hexagonal lanthana, Hf-on-La substitution neighboring the La vacancy (Hf(La)–V(La)), charge -3, spin 1/2, about C1 symmetry, nucleus: La with 7 O at 2.39 to 2.74 Å, 3.88 Å from the atom with the most spin by DD-PBE0 on HSE06 geometries (remark: not fully relaxed; probably depends on the cell's size; the isotropic part lacks core polarization) => isotropic hyperfine constant a_iso of ¹³⁹La 4.68 MHz, axial component T of the ¹³⁹La A-tensor (A∥ = a_iso + 2T) 7.76 MHz
GaAlSb2 (P-4m2), Er-on-Ga substitution (Er(Ga)), chemically ordered alloy by HSE06 hybrid DFT => d_min(Er–Sb), q = 0 2.92 Å, erbium displacement from the lattice site in the 0 charge state 0.05 Å
[Rh(C2O4)(H2O)4]+ in aqueous media, octahedral, singlet, ligand bound by 2 carboxyl O; ligand, in any protonation state: oxalate by B3LYP-D4/C-PCM with 12 explicit outer waters => average Rh–O bond distance for coordinated carboxy groups 2.007 Å, Rh–water bond distance (avg.) 2.056 Å, number of H-bonds donated by the solute to the outer waters 8, number of HOH···solute hydrogen bonds from the outer waters 4
product-side complex on the gas-phase ligand-exchange pathway from Ta(CH3)Cl4 + Al(CH3)3 to Ta(CH3)2Cl3 + Al(CH3)2Cl, spin multiplicity 1 by ωB97X-D3(BJ) => entropy relative to the separated reactants at 298 K and 1 bar -173.4 J/(mol K), Cl–Al distance for the extra bond between the two reactants 2.32 Å, Cl-Al MBO (additional reactant–reactant bond) 0.56, Hirshfeld partial charge summed over the first reactant's atoms 0.05 e
ruthenium metal (P6_3/mmc), Cl-F pair (both atoms off-center substitutionals on Ru sites), 96 sites, Cl–F distance 2.56 Å, site-to-site distance 2.65 Å, zero shared host neighbours, Cl 4-fold and F 3-fold coordinated by Ru by r2SCAN meta-GGA => relaxation volume difference ΔΩ_rel (pair minus sum of isolated defects) -0.7 Å^3, largest displacement among the host lattice atoms 0.09 Å, net Bader charge of chlorine -0.48 e, shortest Cl-Ru interatomic distance 2.40 Å, off-centre shift of chlorine relative to its lattice site 0.84 Å, net Bader charge of fluorine -0.68 e
S-covered Rh(100) at a coverage of 0.9 S atoms/nm², starting from the clean surface, reaction 1/2 S2(g) → S(surface), A = 1.15 nm² per surface cell by r²SCAN+rVV10 (remark: this method missed its lab check; its electronic state is in doubt) => average ΔE of reaction over the coverage range from zero to the present coverage -3.97 eV
clean (110) surface of molybdenum, Mo atom (bonded to 6 C, and to 4 Mo of the surface) of intact adsorbed Mo(C6H6)2, 0.89 nm⁻² coverage by PBEsol ΔSCF on r²SCAN+rVV10 geometries (remark: not checked against measurements; partly dissociated, with a bond stretched by over 18%; less sure for a transition metal in a compound) => EB(Mo 3d5/2) + Φ(adsorbate-free surface) − EB(Mo 3d5/2 of Mo bonded to 12 C in gas-phase Mo(C6H6)2) -0.30 eV
magnesia, interstitial Fe (Fe(i)), charge state +1, 3 unpaired electrons by HSE06 (partly with r²SCAN force constants) + T-matrix (remark: not checked against measurements; the defect's scattering is probably a little low; a charged defect's resonance can depend on the cell's size; leaves out scattering by the defect's spin or reorientation; rough, as an atom is too loosely held to be harmonic) => lowest resonant phonon-scattering frequency, sharp or broad, from the scattering phase shifts 0.52 THz
HCOOH* dissociation to COOH* + H* at the (100) surface of iridium by harmonic transition-state theory on optB88-vdW//rev-vdW-DF2 (remark: the same calculation in rev-vdW-DF2 missed its lab check on barriers) => log10 of the rate constant of the forward reaction in s⁻¹ at 200 °C 8.3, log10 of the rate constant of the forward reaction in s⁻¹ at 300 °C 9.0, log10 of the rate constant of the forward reaction in s⁻¹ at 400 °C 9.5, log₁₀(k_−1/s⁻¹), reverse step, per site with θ = 1 for each reacting adsorbate, T = 300 °C 1.2, base-10 logarithm of the reactive sticking coefficient at 300 °C -0.3
amorphous InGaZnO_x (In/Ga/Zn molar ratio 1/2/1), O atom (neighbours Ga at 1.80 Å (which has 4 O), Zn at 1.90 Å (4 O), Zn at 1.93 Å (4 O)), pristine, quenched model 6, 1 eV broadening, energies calibrated against the measured ZnO peak by r²SCAN with a full core hole (remark: such values missed their lab check; a learned potential made the glass) => O K-edge onset energy (σ = 0.25 Mb) 532.17 eV, O K-edge XAS intensity-weighted average energy (IWAE, 528–548 eV) 538.58 eV, X-ray absorption peak energy Ep (O K edge, 1st of 2 peaks) 534.8 eV, hν at the 2nd of 2 O K-edge absorption maxima 538.0 eV
H/In0.25Ga0.75N(0001), reaction H* + H* → H2(g) (recombinative desorption) at two neighbouring top atoms (Ga-H and Ga-H), θ_H = 0.75 ML, cell area 1.11 nm² by RPBE//r²SCAN+rVV10 (remark: r2SCAN+rVV10 missed its lab check on barriers; one random arrangement of the alloy) => activation energy 2.16 eV, activation energy of the reverse reaction starting from the adsorbed products 0.30 eV
diamond(100)-(2×1), with one H on each dimer atom, after replacing 15.8 H per nm² by F, 1.01 nm² cell by r²SCAN+rVV10 (remark: from a provisional projection) => mean ICOHP for F-C pairs where the added F binds to 1 C -13.04 eV, mean ICOBI per F–C bond, added F with 1 C neighbors 0.92
In2O3 in non-crystalline form, reaction In-O + H2 → In-H + H-O of one molecule with one In-O bond, averaged over 3 representative bonds by rev-vdW-DF2 on r²SCAN+rVV10 geometries (remark: barely checked against measurements; a learned potential made the glass; probably about 0.2 eV too low, to judge by coupled cluster on molecules; the search is unsure in glasses with a metal; reducing the cations instead may be far more favourable) => TS energy (relative to the isolated molecule and bare glass) 1.77 eV
gaseous TeH(NEt2), name: (diethylamido)hydridotellurium by binary-encounter-Bethe (BEB) theory on G0W0 levels//ωB97X-D3(BJ) (remark: not checked against measurements) => total electron-impact ionization cross section at 10 eV 0.827 Å², total electron-impact ionization cross section at 12 eV 1.89 Å², total electron-impact ionization cross section at 15 eV 4.29 Å², total electron-impact ionization cross section at 20 eV 8.88 Å², total electron-impact ionization cross section at 30 eV 15.2 Å², total electron-impact ionization cross section at 50 eV 19.7 Å²
hydroxylated α-cristobalite SiO2(101) with 4.9 single silanols per nm², reaction O-SiH2I* + H2O → O-SiH2(OH)* + HI (co-reactant's ligand exchange; following O-H* + SiH2I2 → O-SiH2I* + HI; the grafted Si is bonded to one O of the surface), lateral cell area of 1.63 nm² by transition-state theory on HSE06-D3(BJ)//r²SCAN+rVV10 (remark: r2SCAN+rVV10 missed its lab check on barriers) => log10 of the rate in s⁻¹ per unoccupied site for gas-phase reactant at 1 Torr crossing the barrier at 100 °C 1.5, log10 of the rate in s⁻¹ per unoccupied site for gas-phase reactant at 1 Torr crossing the barrier at 200 °C 1.4, log10 of the rate in s⁻¹ per unoccupied site for gas-phase reactant at 1 Torr crossing the barrier at 300 °C 1.3, log10 of the rate in s⁻¹ per unoccupied site for gas-phase reactant at 1 Torr crossing the barrier at 400 °C 1.2, log₁₀ of the first-order rate constant for reaction from the adsorbed state, in s⁻¹, at 100 °C 3.8, log₁₀ of the first-order rate constant for reaction from the adsorbed state, in s⁻¹, at 200 °C 5.5
amorphous InGaO_x (In/Ga = 1/5), O atom (bonded to 3 Ga; 2.23 Å from the defect) at an O vacancy holding one H (charge +1; as H on metal; the missing O was bonded to 1 In and 2 Ga; nearest metals Ga at 1.7 Å, In at 2.1 Å, Ga at 2.3 Å, Ga at 3.2 Å and Ga at 3.4 Å) by HSE06 on r²SCAN geometries (remark: such values missed their lab check; a learned potential made the glass) => C_Q(¹⁷O) 5.69 MHz
hafnium diboride (P6/mmm), Fe-on-B substitution (Fe(B)) by RPBE on r²SCAN geometries (remark: not checked against measurements; may not be converged with the cell's size) => defect formation energy of dissolved Fe, chemical potentials fixed by bulk Fe and bulk B 3.88 eV
amorphous InGaO_x (In/Ga = 3/1), O atom (bonded to 3 In and 1 Ga; to 2 In and 1 Ga without the defect; 3.33 Å from the defect) at interstitial H (charge -1; as a hydroxyl; nearest metals In at 2.6 Å, In at 2.6 Å, In at 2.7 Å, In at 2.7 Å and In at 3.1 Å) by HSE06 on r²SCAN geometries (remark: such values missed their lab check; a learned potential made the glass; metals trap two of the electrons, and in HSE06 such forms are almost never as stable as charge +1; includes a lasting rearrangement of the glass) => C_Q(¹⁷O) 2.42 MHz
HZO (Pc), Si-on-Hf substitution neighboring a Si-on-Hf substitution (Si(Hf)–Si(Hf)), polar orthorhombic phase, Hf and Zr in alternate (001) planes, charge +1, spin 1/2, about C1 symmetry, nucleus: Zr with 7 O at 2.05 to 2.66 Å, 2.66 Å from the atom with the most spin by r²SCAN on HSE06 geometries (remark: a lower, rearranged state exists; the isotropic part is numerically unsure by about 3 MHz; the isotropic part lacks core polarization; in a test radical the isotropic part was over 25% off the all-electron value) => isotropic hyperfine parameter a for zirconium-91 2.73 MHz
gaseous CrO2(NEtMe)2⁻, doublet, anion of: bis(ethylmethylamido)dioxochromium by ωB97X-D3(BJ) => ZPE correction 6.181 eV
P-4m2 Si3Ge with 1.04% of the Si atoms replaced by P (3.8×10²⁰ cm⁻³), ordered alloy, supercell with periodic neutral dopants, site neighbouring 4 Si, lattice constants from r2SCAN for the undoped host, -42m site, no spin-orbit by TASK on r²SCAN geometries (remark: the same calculation in HSE06 missed its lab check; another form is close in energy, and other methods may prefer it; the sampled k-points may miss some valleys) => electron optical effective mass (undoped host, same electron concentration, jellium background) 0.431 m₀, intraband plasma frequency of the pure host at equal electron doping with a homogeneous neutralizing background 1.10 eV
lone Ar atom on free-standing graphene with a 90°-rotated C-C bond (Stone-Wales defect) by RPBE-D3(0) on r²SCAN+rVV10 geometries (remark: r2SCAN+rVV10 missed its lab check on the few such cases measured; bonds of the sheet break open; partly strain, at r2SCAN+rVV10's lattice constant) => saddle-point energy for passage through the sheet, referenced to the gas phase 14.04 eV, diffusion barrier through the sheet, starting from the physisorption site 14.13 eV
the reaction SiH2Cl2* → SiH2Cl* + Cl* on Si-terminated Mo3Si(110) precovered with 3.7 PF3 per nm², 1.35 nm² cell by rev-vdW-DF2 (remark: not checked against measurements; the layer rearranges into a higher form than its reference, and a lower one may exist; an adsorbed state may be short-lived) => reaction energy with each species adsorbed separately -0.25 eV
clean Cu2O(111) slab, surface Cu atom (bonded to O, and to Zn of the adsorbate; 1.2 Å below the adsorbate-free surface's top heavy atom) beside reacted ZnEt2 (split into C2H5Zn (on Cu and O) and C2H5O (with O from the slab, with no bond to the surface)), 0.81 nm⁻² coverage by r²SCAN on r²SCAN+rVV10 geometries (remark: another termination may be more stable; the surface is metastable, as it has a lower form; includes a rearrangement of the slab; other products may be lower) => Cu Bader charge (ground state) 0.16 e, q_Bader(Cu) with the core hole (hole charge included) 0.68 e
the reaction SiH3CH3* → SiH2CH3* + H* on Co/Si-terminated CoSi(100) precovered with 3.4 CH2CHCH2 per nm², 1.17 nm² cell by harmonic transition-state theory on rev-vdW-DF2 (remark: this method missed its lab check on clean surfaces' barriers; the barrier may be too high, as the path starts above the reactants' lowest state; the layer rearranges into a higher form than its reference, and a lower one may exist) => common logarithm of the reaction probability per surface collision from the gas phase at 300 °C, layer blocking not included -0.7
hydroxylated m-HfO2(-111) surface with 2.3 nm⁻² terminal and 2.3 nm⁻² bridging OH, reaction OH* + N2H4 → NHNH2* + H2O (surface group's replacement), lateral cell size 1.31 nm² by r²SCAN+rVV10 (remark: not checked against measurements; the barrier may be largely the molecule's release from another site) => activation energy Ea measured from the adsorbed state 0.86 eV, saddle-point energy relative to the reactant asymptote -0.92 eV, Ea,rev (from adsorbed products) 0.06 eV, overall activation energy (maximum energy increase from any state to any later state, including desorption) 1.55 eV
amorphous Ga-Zn oxide (Ga:Zn = 2:1), Zn atom (neighbours O at 1.95, 1.99 and 2.01 Å; H at 1.76 Å; nearest metal Ga at 3.00 Å; 1.76 Å from the defect) at an O vacancy holding one H (charge 0; as H on metal; the missing O was bonded to 2 Ga and 1 Zn; nearest metals Ga at 1.8 Å, Zn at 2.0 Å, Ga at 2.4 Å, Ga at 2.6 Å and Zn at 3.2 Å) by r2SCAN meta-GGA (remark: a learned potential made the glass; it may ionize in a larger cell; this form is never the stable one in HSE06) => s-projected atomic spin population (PAW sphere) 0.015 electrons, spin-up minus spin-down p occupancy of the atom's PAW sphere 0.018 electrons, spin-up minus spin-down d occupation in the atom's PAW sphere 0.007 electrons
gaseous RuOCl4, name: tetrachlorooxoruthenium by binary-encounter-Bethe (BEB) theory on G0W0 levels//ωB97X-D3(BJ) (remark: not checked against measurements) => total electron-impact ionization cross section at 100 eV 19.2 Å², total electron-impact ionization cross section at 200 eV 15.2 Å², total electron-impact ionization cross section at 500 eV 8.93 Å², total electron-impact ionization cross section at 1000 eV 5.41 Å²
ordinary-density a-SiO2 from a bond-switching model, with one extra Co atom, q = +1, mean over supercells by r2SCAN meta-GGA (remark: not checked against measurements; the glass is a bond-switching model) => effective migration barrier over 10 Å, measured from the lowest site 0.81 eV
clean (110) surface of tungsten, surface W atom (bonded to 10 W, and to 3 C of the adsorbate; 0.1 Å above the adsorbate-free surface's top heavy atom) beside intact adsorbed Ru(EtCp)2, 0.88 nm⁻² coverage by r²SCAN on r²SCAN+rVV10 geometries (remark: partly dissociated, with a bond stretched by over 18%) => W Bader charge (ground state) 0.39 e, q_Bader(W) with the core hole (hole charge included) -0.21 e
amorphous InGaO_x (In/Ga = 1/1), O atom (neighbours Ga at 1.88 Å (which has 4 O), Ga at 1.91 Å (4 O), In at 2.18 Å (5 O), In at 2.26 Å (5 O)), pristine, quenched model 8, 1 eV broadening, energies calibrated against the measured ZnO peak by r²SCAN with half a core hole (remark: not checked against measurements; a learned potential made the glass) => O K-edge XAS peak cross-section (1st of 2 peaks) 1.28 Mb, O K-edge XANES peak height (absolute cross section, 2nd of 2 peaks) 0.86 Mb
Si3H8* → SiH3SiHSiH3* + H* on Ru/Si-terminated CsCl-type RuSi(110) with 14.4 Si/nm² preadsorbed, lateral cell area: 0.97 nm² by optB88-vdW//rev-vdW-DF2 (remark: the same calculation in rev-vdW-DF2 missed its lab check on clean surfaces' barriers; the surface itself rearranges; the clean surface was searched harder than the layer; it binds differently on the clean surface) => ETS(covered) − ETS(clean), both relative to the gas phase 2.90 eV